DFT results

Si (Fd-3m), interstitial Co at the perfect screw dislocation, Burgers vector 1/2⟨110⟩, line along ⟨110⟩, core structure: glide set, reconstructed with a double period, one defect per 15.4 Å of line
functional: dielectric-dependent r2SCAN hybrid on r2SCAN geometries
remark: the same calculation in r2SCAN missed its lab check; for the charge and state that HSE06 prefers; the clean core has a lower form, which was corrected for
dislocation binding energy of the defect with charge +1, positive if attractive: 0.08 eV

silicon carbide (P6₃mc, #186), scandium replacing silicon at the carbon-core 30° Shockley partial basal dislocation, 4H polytype, Burgers vector 1/3⟨1-100⟩, line along ⟨11-20⟩, glide plane (0001), core structure: glide set, with its core atoms paired along the line, one defect per 12.3 Å of line
functional: dielectric-dependent r2SCAN hybrid on r2SCAN geometries
remark: the same calculation in r2SCAN missed its lab check in Si
dislocation binding energy of the defect with charge -1, positive if attractive: 0.98 eV